Compound, Space group, Theory, Result
CsKPuBr6, "P-31c, #163", r2SCAN+rVV10, NV (300 K) 2.2e+20 cm^-3; separation of the two highest valence bands in the VBM spin channel 0.00 eV; splitting between the highest spin-up and highest spin-down valence states 0.33 eV
Fr2HCl, "R-3m, #166", r2SCAN+rVV10 shifted to the HSE06 gap, no(589 nm) 1.72; refractive index at 589 nm for light polarized along c 1.73
Ba3PdIn3Sn2, "P-62m, #189", r2SCAN, 5p-projected electron count per In site in the occupied bands 2.2; occupied In 5p band centre relative to EF -2.40 eV; 5s-projected electron count per Sn site in the occupied bands 1.6; occupied Sn 5s band centre relative to EF -6.77 eV; 5p-projected electron count per Sn site in the occupied bands 3.4; occupied Sn 5p band centre relative to EF -1.47 eV
Sc2Zn3Ga4, "Cmce, #64", r2SCAN, Zn–Ga nearest-neighbor distance 2.49 Å; Sc–Zn nearest-neighbor distance 2.96 Å